Computed values

finite-field PBEsol predicts that those unreacted O-H bonds that were held in place (3 per cell) around the step O-H* + HfCl4 → O-HfCl3* + HCl on α-cristobalite SiO2(101) with 4.9 single silanols per nm² (1.6 nm² cell) (remark: not checked against measurements; the product may have lower forms; each bond is taken as a local mode) has a combined infrared band strength of their stretches following the step, for polarisation normal to the surface of 30 km/mol.
finite-field PBEsol gives those unreacted Ge-H bonds that were held in place (2 per cell) around the step O-H* + SiMe3(NMe2) → O-SiMe3* + HNMe2 on Si0.5Ge0.5(100), with OH on each dimer's Si and H on its Ge, on alternate sides of the row (1.2 nm² supercell) (remark: not checked against measurements; one random arrangement of the alloy; each bond is taken as a local mode) a total IR intensity of their stretching modes before the reaction step (electric field normal to the surface) of 54 km/mol.